Computed values

With DFT-HSE06, we obtain for AlZnAsSe (space group P3m1, trigonal) a minimum vertical separation between the two lowest conduction bands near the CBM (HSE06, up to 5 eV) of 0.67 eV.
Calculations on ZnSn2O3 (space group Imm2) with DFT-HSE06 yield a minimum vertical separation between the two lowest conduction bands near the CBM (HSE06, up to 5 eV) of 0.89 eV and a limited conduction-band DOS effective mass from HSE06 of 0.78 mₑ.
With DFT-HSE06, we obtain for SrTl2Te2 (space group R-3m, rhombohedral) (carriers: both) a minimum vertical separation between the two lowest conduction bands near the CBM (HSE06, up to 5 eV) of 0.46 eV, a smallest eigenvalue of the HSE06 hole effective mass tensor of 0.25 mₑ, a maximum effective mass of holes over all directions with the HSE06 hybrid functional of 0.39 mₑ, an assured HSE06 hole DOS effective mass of 0.27 mₑ, a Nv*K* for holes (HSE06) of 0.9 and an assured HSE06 complexity factor for holes of 0.9.
With DFT-HSE06, we obtain for InSiPS (space group P63mc, hexagonal) a minimum vertical separation between the two lowest conduction bands near the CBM (HSE06, up to 5 eV) of 0.00 eV and a limited conduction-band DOS effective mass from HSE06 of 2.31 mₑ.